Computed values

| Compound | Theory | Remark | Harmonic free energy of adsorption at 10 Pa (200 °C) [eV] | Harmonic free energy of adsorption at 10 Pa (300 °C) [eV] | Harmonic free energy of adsorption at 10 Pa (400 °C) [eV] |
|---|---|---|---|---|---|
| MoOI2* on tetragonal MoSi2(110) (Mo/Si termination) | r2SCAN+rVV10//rev-vdW-DF2 | the same calculation in rev-vdW-DF2 missed its lab check on binding energies | -3.71 | -3.38 | -3.07 |